{"compound": "trigonal Ga₄TeSe₃", "space_group": "P3m1, No. 156", "system": "Cl_{Se} (site 2 of 3), 1 in 12", "method": "PBE+D3(BJ)", "remark": "doubtful", "ΔE_sub [eV]": 0.47}
{"compound": "tetragonal Co₉S₈", "space_group": "I4/mmm, No. 139", "system": "Fe_{Co} (7-fold site), 1 in 18", "method": "DFT-PBE", "remark": "doubtful", "ΔE_sub [eV]": 0.11}
{"compound": "fcc Ir", "space_group": "Fm-3m, No. 225", "system": "Cu_{Ir}, 1 in 27", "method": "PET-OMat-S (machine-learned potential)", "ΔE_sub [eV]": 0.61}
{"compound": "Al3InSb4", "space_group": "P-43m", "system": "Sn substituting for Sb, 1 in 16", "method": "DFT-PBEsol", "remark": "doubtful", "ΔE_sub [eV]": 0.88}